At the r²SCAN level, the (110) facet of Ni2 V1 Zn1 (space group No. 123) (5.4 Å film) shows a work function of 4.5 eV.
At the r²SCAN level, the (001) surface of Co2Pt (space group I41/amd) (5.5 Å film) (remark: doubtful: it includes the strain energy of another functional's geometry) shows a surface energy of 1.8 J/m².
According to HSE, Al3 Ga2 Ir1 Sc3 (space group No. 189) has a density of states within about 0.2 eV of the Fermi level of 0.274 states/eV per atom.
According to OFR2, CuPt3Co4O8 (space group R-3m) (remark: doubtful) has a density of states within about 0.4 eV of the Fermi level of 0.283 states/eV per atom.